Simulation summary

NaVSi2O6 pyroxene(1 1 -1) surface, top layer NaO, then Si, from the bulk band edges / HSE06 / conduction band minimum below the vacuum level 3.2 eV
AgCrHfS4(1 1 0) surface [Imma, No. 74], top layer a half layer of Ag, then S, from the bulk band edges / r2SCAN / conduction band minimum below the vacuum level 4.6 eV
Sr4SnO6(11-20) surface [R-3c, No. 167], top layer 2 Sr, then 2 O, from the bulk band edges / r2SCAN / conduction band minimum below the vacuum level 0.6 eV
SrGa2Te4(0 1 1) surface [Cccm, No. 66], top layer 2 Te, then SrGa2, from the bulk band edges / HSE06 / conduction band minimum below the vacuum level 4.7 eV